{"formula": "YCuTe2", "sg": "P3m1", "case": "(01-13) surface", "xc": "DFT-r2SCAN", "surface energy [J/m2]": 0.33}
{"formula": "BaKPS4", "sg": "#62", "xc": "r2SCAN+rVV10", "density [g/cm³]": 2.91, "energy above competing phases [meV/atom]": -5, "cohesive energy [eV/atom]": 4.12}
{"formula": "Ga3AuCe", "sg": "#107", "xc": "r2SCAN+rVV10", "density [g/cm³]": 9.13, "energy above competing phases [meV/atom]": -21, "cohesive energy [eV/atom]": 4.11, "states at Fermi level [per eV per atom]": 0.33}
{"formula": "Lu(ClO4)3·3H2O", "sg": "#2", "xc": "DD-r2SCANH with spin-orbit coupling", "calculated band gap [eV]": 10.77}
{"formula": "α-LaB3O6", "xc": "r2SCAN+rVV10", "shear modulus [GPa]": 57.8, "Young's modulus [GPa]": 152}
{"formula": "MnHf5Sb2", "sg": "#140", "xc": "DFT-r2SCAN", "mean energy of a set of vacancies [eV]": 1.18}
{"formula": "D8m Cr5Si3(100) surface", "case": "NSP calculation", "xc": "DFT-PBEsol", "surface energy [J/m2]": 2.51}
{"formula": "ZnRhLa", "sg": "#62", "xc": "r2SCAN+rVV10", "surface energy of the lowest termination of the easiest face [J/m²]": 1.02, "work function of the lowest termination of the easiest face [eV]": 2.70}